Compound	Space group	System	Method	Remark	Average outward displacement of the defect's nearest neighbors [Å]	Displacement d_max of the most displaced host atom [Å]
CuPt-ordered Ga2PAs	-	neutral Ga on the P site, 28-atom cell	r2SCAN	-	0.076	0.188
monoclinic B6P5As	Cm, no. 8	neutral P vacancy (site 4 of 5), 24-atom cell	r2SCAN	doubtful: the cell, or its vacuum, may be too small for this result	0.582	0.737
tetragonal BiOCl	-	neutral O vacancy, 24-atom cell	r2SCAN+D3(BJ)	-	-0.025	0.292
monoclinic SnGe3Te4	Pm, no. 6	neutral Ge on the Te site (site 3 of 4), 32-atom cell	r2SCAN+rVV10	-	-0.251	0.356
trigonal HfPd3Ga2	P-3m1, no. 164	neutral Ga vacancy (next to 3 Ga, 3 Hf and 8 Pd), 36-atom cell	r2SCAN	-	-0.029	0.278
monoclinic InGa4AlSb6	Pm, no. 6	neutral In on the Ga site (site 1 of 4), 24-atom cell	r2SCAN	-	0.112	0.141
hexagonal Sc3GeN2	P6_3/mmc, no. 194	neutral Sc vacancy (3-fold site), 36-atom cell	r2SCAN	-	0.212	0.214
Sr3CaRh8	Cm	neutral Rh vacancy (site 2 of 4), 36-atom cell	r2SCAN	-	0.074	0.111
orthorhombic Si2GeSn	Pmm2, no. 25	neutral Ge vacancy (next to 4 Si), 32-atom cell	PBEsol	-	-0.417	1.032
trigonal Ta2WAlC2	P3m1, no. 156	neutral Al vacancy (next to 6 Al, 3 Ta and 3 W), 48-atom cell	r2SCAN	-	-0.010	0.191
monoclinic Ga3Al5P5As3	Cm, no. 8	neutral P vacancy (site 1 of 5), 32-atom cell	r2SCAN	-	-0.101	0.458
W2N	P63/mmc	neutral W vacancy, 24-atom cell	r2SCAN	-	0.064	0.149